| Formula | System | Functional | Remark | Result |
|---|---|---|---|---|
| C dangling bond (backed by three Si) with added OH near the interface of Al2O3 on 4H-SiC(0001) | 1.0 Å deep in 4H-SiC, interface 2, C-face (000-1) 4H-SiC/Al₂O₃ | r2SCAN meta-GGA | one site in one model; the site was built around H, so may be tight; a lower structure may be missing; its depth differs with its charge; not checked against measurements | free-radical OH binding energy (positive for binding), total charge 0 unchanged 3.47 eV; binding energy (positive if bound) relative to a free OH radical (Fermi level at the VBM of 4H-SiC) 3.47 eV |
| a Si dangling bond (backed by three C) with added OH near the interface of SiO2 on the polar faces of 4H-SiC (model 3) | 0.7 Å into the 4H-SiC from interface 1, the Si face, (0001), of 4H-SiC against SiO2 | HISS | one site in one model; the site was built around H, so may be tight; a lower structure may be missing; its depth differs with its charge; not checked against measurements | free-radical OH binding energy (positive for binding), total charge 0 unchanged 5.53 eV; binding energy (positive if bound) relative to a free OH radical (Fermi level at the VBM of 4H-SiC) 3.71 eV; binding energy (positive if bound) relative to a free OH radical (Fermi level at mid-gap of 4H-SiC) 5.53 eV; binding energy (positive if bound) relative to a free OH radical (Fermi level at the CBM of 4H-SiC) 5.17 eV |
| Ge dangling bond (backed by two Si and one Ge) with added OH near the interface of SiO2 on relaxed Si0.5Ge0.5(001) | in the Si₀.₅Ge₀.₅, 1.4 Å away from interface 1 | HISS | one site in one model; the site was built around H, so may be tight; a lower structure may be missing; its depth differs with its charge; not checked against measurements | free-radical OH binding energy (positive for binding), total charge 0 unchanged 3.49 eV; OH binding energy (positive = bound), free-radical reference, Fermi level at the top of the Si₀.₅Ge₀.₅ valence band 3.36 eV; E_bind (gas-phase OH radical reference, >0 = bound), E_F at midgap of Si₀.₅Ge₀.₅ 3.49 eV; ΔE_b (positive if bound) relative to a free OH radical for E_F = E_CBM(Si₀.₅Ge₀.₅) 3.21 eV |